Crystal; Case; Functional; Remark; Result
bare W(110); "reaction Mo(C6H6)2 → C12H11Mo* + H* (by C-H scission) at a full inhibitor layer of butanethiol (bound by BuSH → C4H9S* + ½ H2; 6.1 per nm²), 1.48 nm² cell"; optB88-vdW//r2SCAN+rVV10; "not checked against measurements; a structure isn't fully relaxed; from a constrained structure, not a true saddle; the inhibitors move aside, over an unknown barrier"; "E_TS − E(separated reactants) 6.27 eV; shift of the transition-state energy by the inhibitor, inhibited less uninhibited surface, each at its best site 9.13 eV"
bare Ru(0001); "reaction HfCp(NMe2)3 → Hf(C5H5)(NMe2)2* + NMe2* (HfCp(NMe2)3 = (cyclopentadienyl)tris(dimethylamido)hafnium) at a full inhibitor layer of (dimethylamino)dimethyl(octyl)silane (bound by SiMe2(nOct)(NMe2) → SiC12H28N* + ½ H2; 1.9 per nm²), less one molecule per cell,, 1.57 nm² cell"; optB88-vdW//r2SCAN+rVV10; "not checked against measurements; the inhibitors move aside, over an unknown barrier; the reference layer relaxed to a lower form"; "E_TS − E(separated reactants) 0.59 eV; E_a from the adsorbed state 1.96 eV; shift of the transition-state energy by the inhibitor, inhibited less uninhibited surface, each at its best site 2.30 eV; energy change of reaction from isolated reactants to adsorbed products 0.06 eV"